DFT results

crystal & space group & system & theory & remark & result & experiment \\
\hline
LiSr2Ge3 (lithium strontium germanide) & No. 69 & r2SCAN-optimized geometry with lattice parameters a < b < c & HSE06 + Boltzmann transport with a constant relaxation time & the same calculation in r2SCAN missed its lab check on Hall coefficients for a constant mean free path; the mean Hall coefficient's sign depends on the scattering that is assumed; so anisotropic that a polycrystal's value can lie far from the mean & ordinary weak-field Hall coefficient at 295 K (negative if electron-like) (field along a) -4.58 ×10⁻¹⁰ m³/C; ordinary weak-field Hall coefficient at 295 K (negative if electron-like) (field along b) -20.0 ×10⁻¹⁰ m³/C; ordinary weak-field Hall coefficient at 295 K (negative if electron-like) (field along c) 44.6 ×10⁻¹⁰ m³/C; ordinary weak-field Hall coefficient at 295 K (negative if electron-like) (averaged over directions) 6.67 ×10⁻¹⁰ m³/C & - \\
clean strained-Si (001) surface (2×1, −1.5% in-plane strain) & - & reaction C (adatom) + Si (top layer) → C (top layer) + Si (adatom) (an adatom's exchange into the top layer), 2.29 nm² slab cell & transition-state theory on RPBE//r2SCAN+rVV10 & not checked against measurements & log10 of the rate constant of crossing the barrier in s⁻¹ (400 °C) 6.2; log10 of the rate constant of crossing the barrier in s⁻¹ (600 °C) 7.8; log10 of the rate constant of crossing the barrier in s⁻¹ (800 °C) 8.8; log10 of the rate constant of crossing the barrier in s⁻¹ (1000 °C) 9.5 & - \\
the gas-phase ion-pair formation e⁻ + Hf(SH) → Hf⁺ + SH⁻ + e⁻ & - & - & CCSD(T)//ωB97X-D3(BJ) & not checked against measurements; an atom's spin-orbit lowering may be too small; the neutral has a lower form & thermochemical threshold energy at 0 K 7.99 eV & - \\
(0001) face of ruthenium with 25% of its hcp hollows filled by oxygen in a 2×2 superstructure & - & C atom (in C6H18N3Sn; bonded to 3 H and N; C-N 1.41 Å) of reacted Sn(NMe2)4 (split into C6H18N3Sn (on Ru) and C2H6N (on Ru)), surface coverage 0.99 nm⁻² & r2SCAN+rVV10 & other products may be lower & shortest bond length C-H 1.09 Å; longest bond length C-H 1.18 Å; height above the adsorbate-free surface's top heavy atom 1.7 Å & - \\
SiHCl3(a) → SiHCl2(a) + Cl(a) on the Rh(111) facet & - & - & RPBE//rev-vdW-DF2 & not checked against measurements & reaction energy (each species adsorbed separately) -1.22 eV & - \\
zinc-blende GaAs & F-43m & Cd on Ga's site, charge -1 & HSE06 (partly with r2SCAN force constants) + T-matrix & not checked against measurements; the defect's scattering is probably a little low; a weak resonance can come from the cell's size & resonant phonon-scattering frequency 1.7 THz & - \\
tetragonal PbTiO3 & No. 99 & substitutional Ru on the Ti site (RuTi) & r2SCAN with HSE06 band edges & a charge may not be stable & highest stable charge 2 e & - \\
free-standing (011) slab of polar orthorhombic (Pca21) HfO2 with 8 cation layers & - & polar axis: c, surface substitution: one O by 2 Cl, substitutions per face: 1, cell area: 37 Å² & r2SCAN+rVV10 & not checked against measurements; it may have no barrier to the lower form; only metastable & spacing between cation layers 7 and 8 (counted from the polarization's positive face) 1.484 Å & - \\
amorphous Ta2O5 surface bearing 4.7 OH groups per nm² & - & reaction Ru(acac)2(CO)2 → Ru(acac)(CO)2* + acac* (Ru(acac)2(CO)2 = bis(acetylacetonato)dicarbonylruthenium), lateral cell area: 1.27 nm² & HSE06-D3(BJ)//r2SCAN+rVV10 & r2SCAN+rVV10 missed its lab check on barriers; crowded by its periodic images; from a constrained structure, not a true saddle; one patch of a glass that a learned potential made; the slab has a lower form & activation barrier (from the adsorbed state) 1.78 eV & - \\
amorphous In-Zn oxide (In:Zn = 1:3) & - & Zn atom (with a share of the trapped electrons; neighbours O at 1.95, 2.04 and 2.11 Å; nearest metal Zn at 2.48 Å; 1.89 Å from the defect) at an O vacancy holding one H (charge -1; as H on metal; the missing O was bonded to 1 In and 3 Zn; nearest metals Zn at 1.9 Å, Zn at 2.0 Å, Zn at 2.1 Å, In at 2.1 Å and Zn at 3.0 Å) & HSE06 ΔSCF on r2SCAN geometries & not checked against measurements; a learned potential made the glass; it may ionize in a larger cell; metals trap two of the electrons, and in HSE06 such forms are almost never as stable as charge +1; without the cell's charged background, about 0.2 eV higher per unit of positive charge & core-level Zn 2p binding-energy shift (relative to its element's mean in the defect-free film) -0.10 eV & - \\
aqueous [Cu(H2P2O7)(H2O)5] & - & octahedral, doublet, ligand bound by 1 phosphoryl O, protonated at phosphoryl O ×2; ligand, in any protonation state: pyrophosphate & B3LYP-D4/C-PCM with no outer waters & - & O-H bond length of the most positive H 0.972 Å; zero-point energy 463.7 kJ/mol; coordination number of Cu 6 & - \\
Si(100)-(2×1) with each dimer carrying OH on one atom and H on the other, OH always on the same side of the row & - & reaction O-H* + Hf(NEtMe)4 → O-Hf(NEtMe)3* + HNEtMe (first ligand exchange), 1.18 nm² slab cell & rev-vdW-DF2//r2SCAN+rVV10 & not checked against measurements; crowded by its periodic images & adsorption energy before reaction (negative if bound) -1.19 eV & - \\
AlN (aluminum nitride) & - & substitutional Hg on the Al site (HgAl), net magnetization 2 μB (q = +1), 1 μB (q = 0) & HSE06 + one-dimensional multiphonon theory & from an extrapolated curve; other routes probably dominate; such values missed their lab check badly, and real capture can be far faster & direct multiphonon capture cross-section at 300 K (hole capture at charge 0) 3.8e-17 cm²; direct multiphonon capture cross-section at 150 K (hole capture at charge 0) 5.4e-17 cm²; direct multiphonon capture cross-section at 450 K (hole capture at charge 0) 3.1e-17 cm²; direct multiphonon capture coefficient at 300 K (hole capture at charge 0) 3.5e-10 cm³/s; activation energy of the capture cross-section near 300 K (hole capture at charge 0) -0.01 eV & - \\
the gas-phase reaction Zr(CH3)2Cp2 → Zr(CH3)2Cp + Cp & - & - & a collision-limit estimate on ωB97M(2)//PBE0-D3(BJ) with Lindemann falloff & not checked against measurements & log10 of an upper bound on the rate constant in s⁻¹ (300 °C, in 100 Pa of N2) -18.5 & - \\
clean (110) facet of W & - & reaction HfCp(NMe2)3 → C11H22HfN3* + H* (by C-H scission; HfCp(NMe2)3 = (cyclopentadienyl)tris(dimethylamido)hafnium) at a full inhibitor layer of C6H6 (bound by C6H6 → C6H5* + ½ H2; 2.7 per nm²), lateral cell area: 1.48 nm² & optB88-vdW//r2SCAN+rVV10 & not checked against measurements; a product has no bond to the surface, and might desorb & reaction energy (from the separated reactants to the adsorbed products) 0.04 eV & - \\
one Co atom on free-standing monolayer 1H-WSe2 with O in place of one Se of the upper face & - & - & rev-vdW-DF2 on r2SCAN+rVV10 geometries & not checked against measurements; assumes that the spin changes freely & barrier to pass through the sheet from where it lands (from above) 1.16 eV; barrier to pass through the sheet from where it lands (from below) 1.55 eV; barrier to pass through the sheet from its deepest site 1.69 eV & - \\
the gas-phase dissociation WH2F → WH2 + F & - & - & ωB97M-V//ωB97X-D3(BJ) & not checked against measurements & bond dissociation energy at 0 K 5.87 eV & - \\
Ir & No. 225 & phosphorus replacing iridium at the 60-degree (1/2)⟨110⟩ dislocation, Burgers vector b = 1/2⟨110⟩, ξ = ⟨110⟩, glide on (111), linear defect density of 1 per 8.1 Å & PBEsol & the same calculation in r2SCAN missed its lab check in other metals & binding energy to the dislocation (positive if they attract) 1.33 eV & - \\
thermal ALD of RhSi on Si-terminated MnP-type RhSi(011) (axes b < a < c) from Rh(acac)3, then SiH3Cl & - & doses: 10 Pa for 2 s then 100 Pa for 10 s, with 5 s purges, acac: acetylacetonate & a mean-field microkinetic model on optB88-vdW//rev-vdW-DF2 (worse than guessing on published processes) & this model missed its lab check; growth from the precursor alone may be false; the model has no sink for the precursor's carbon, so any that stays limits growth; some by-products' volatility is assumed; no growth of RhSi, with solid SiO2 favoured; that may be false, as this functional puts deposition too far uphill; not yet steady & net Rh growth per cycle (300 °C) 0.0077 atoms/nm²; net Si growth per cycle (300 °C) 0.010 atoms/nm²; net Rh growth per cycle (400 °C) 0.011 atoms/nm²; net Si growth per cycle (400 °C) 0.015 atoms/nm² & - \\
ZnO (zinc oxide) & - & substitutional Na on the Zn site (NaZn) & DD-RSH-CAM & not converged with the cell's size; a lower state may be missing; the host's gap may be too wide; this method missed its lab check & transition level above valence band (+1/0) 0.32 eV; transition level below conduction band (+1/0) 3.62 eV; transition level above valence band (0/-1) 1.47 eV; transition level below conduction band (0/-1) 2.47 eV & ZnO (P63mc): defect level above the valence band 600 meV, or 0.6 eV (for Na, deep acceptor, Zn site), defect level above the valence band 580 meV (single crystal, for Na, deep acceptor, from zero-phonon energy via Huang-Rhys analysis, photoluminescence) \\
alpha-quartz SiO2 & No. 154 & B–P defect pair (BSi–PSi), lowest-energy configuration for each charge state & DD-r2SCAN & not checked against measurements & lowest principal value of the elastic dipole (positive if it expands the crystal) (charge 0) -6.9 eV; middle principal value of the elastic dipole (positive if it expands the crystal) (charge 0) -4.4 eV; highest principal value of the elastic dipole (positive if it expands the crystal) (charge 0) 0.9 eV & - \\
VC (vanadium carbide) & No. 225 & one H atom captured by the V monovacancy, H coordinated to 5 V, host C in off-lattice positions, vacancy formation energy included, H referenced to H2 gas and removed V to elemental V & RPBE on rescaled r2SCAN geometries & not checked against measurements; run without spin, though r2SCAN would give the crystal moments & solution energy (without zero-point energy) 3.46 eV; solution energy (with zero-point energy from r2SCAN) 3.47 eV & - \\
RuO4 adsorbed at the hydroxylated (001) surface of anatase TiO2, with a terminal OH density of 4.7 nm⁻² & - & molecular adsorbate, areal density 0.78 nm⁻² & ωB97M-V//r2SCAN+rVV10 & not checked against measurements; the real surface's reconstruction is left out & adsorption energy (negative if bound) -0.50 eV & - \\
surface reaction SiI2OCH(CH2N(CH3)2)(CH3)(ads) → dmap(ads) + SiI2(ads) on Ni/Si-terminated NiSi(111) & - & dmap: 1-dimethylamino-2-propoxide & rev-vdW-DF2 & - & O-Si distance in the transition state (breaking bond) 2.28 Å; magnitude of the transition state's imaginary frequency (rigid slab) 80 cm-1; net Bader charge on the adsorbate in the transition state -0.75 e; zero-point correction to the forward barrier -0.03 eV & - \\
WOCl4 adsorbed on hydroxylated monoclinic ZrO2(-111), with 4.5 bridging OH per nm² & - & coverage 0.75 per nm², intact & rev-vdW-DF2//r2SCAN+rVV10 & not checked against measurements; a bond of the surface opens & adsorption energy (negative if bound) -2.15 eV & - \\
near-interface W_Ga in a-SiO2/a-InGaZnO4 (model 2) & - & at a depth of 6.8 Å in amorphous InGaZnO4 from interface 1 & HISS & one site in one model; shallow levels aren't counted; includes a wider rearrangement of the stack & stable charge across the gap of amorphous InGaZnO4 3 e & - \\
reaction Ti(CH3CH(CH3)O)* → Ti* + CH3CH(CH3)O* on Si-terminated C49-TiSi2(021) (axes a < c < b) & - & - & RPBE//rev-vdW-DF2 & this method puts whole depositions too far uphill & reaction energy (each species adsorbed separately) 0.87 eV & - \\
aqueous cleavage of the Hf-O bond of Hf(OH)3-OY(OH)2(H2O) (a cluster model of doped or mixed HfO2) by HF with H3O⁺ & - & reactants plus 3 explicit H2O, preformed etchant complex conc. 1 M, incoming group attaches to the metal first & ωB97M-V/SMD//B3LYP-D4 & this method missed its lab check; includes the metal's uptake of water; the metal may hold too few waters; forms with a further bridge, which can be much lower, were left out & Gibbs energy of the product complex relative to the separated reactants (25 °C) -197.7 kJ/mol & - \\
Mg-doped wurtzite ZnO with Mg on 16.7% of cation sites & - & (0001) film, equibiaxial strain -1%, one SQS realization (Zn40Mg8O48), single polarization domain & PBEsol & the same calculation in r2SCAN+rVV10 missed its lab check & piezoelectric constant d33,f of a clamped film (along its normal) 5.21 pm/V & - \\
non-crystalline In–Ga–Zn oxide with [In]:[Ga]:[Zn] = 4:1:1 & - & O atom (bonded to 4 In; 2.75 Å from the defect) at an O vacancy holding one H (charge +1; as H on metal; the missing O was bonded to 3 In and 1 Zn; nearest metals Zn at 1.9 Å, In at 2.1 Å, In at 2.2 Å, In at 2.4 Å and In at 3.6 Å) & r²SCAN & such values missed their lab check; a learned potential made the glass & quadrupole coupling C_Q of ¹⁷O 1.71 MHz; field-gradient asymmetry η 0.43 & - \\
gaseous SiOBr & - & name: bromooxosilicon & ωB97M-V without VV10//ωB97X-D3(BJ) & not checked against measurements & mean static electronic polarizability 7.90 Å³ & - \\
gas-phase formation of Hf(SiH3)F3 and HF from HfF4 and SiH4 by silylation & - & - & ωB97X-D3(BJ) & - & reaction entropy at 298 K and 1 bar 22.5 J/(mol K); zero-point contribution to the reaction enthalpy 0.1 kJ/mol & - \\